Simulation summary

- Li1 Nb1 O8 P2 (C2/m, monoclinic): r2SCAN hole eff. mass (b direction) 1.8 m₀, hole mass 2° off [101] 7.8 m₀, hole mass 2° off [101̄] 38 m₀
- Cl2 I2 In2 Pb1 (C2/m, monoclinic): r²SCAN+rVV10 m* of holes at 8° from the normal to (100) 0.21 m₀, hole eff. mass (b direction) 2.7 m₀, effective mass of holes at 8° to the c-axis 3.0 m₀
- C15H9ClO2 (P-1): r²SCAN+rVV10 effective mass of holes at 20° to the ab-plane normal 5.3 m₀, hole mass 17° off [110] 14 m₀, hole mass 24° off [11̄0] 28 m₀
- Au5 Bi2 F21 (P1̄, triclinic): r2SCAN m* of holes at 4° from the normal to (100) 11 m₀, effective mass of holes at 2° to the c-axis 24 m₀
- C₈H₆BrNS (P2₁2₁2₁, orthorhombic): r²SCAN+rVV10 hole effective mass along the a axis 0.75 m₀, hole eff. mass (b direction) 26 m₀
- Bi6 Mn1 Se10 (R3̄m, rhombohedral): r²SCAN+rVV10 valence-band hole effective mass within the ab plane 0.67 m₀, effective mass of holes in the c direction 1.8 m₀
- Be1 O4 Ra1 Si1 (Cm, monoclinic): r2SCAN hole eff. mass (b direction) 1.1 m₀, m* of holes at 11° from the normal to (100) 2.2 m₀, effective mass of holes at 11° to the c-axis 6.1 m₀
- Al6 Ca4 O16 S1 (I4̄, tetragonal): r2SCAN valence-band hole effective mass within the ab plane 13 m₀, effective mass of holes in the c direction 15 m₀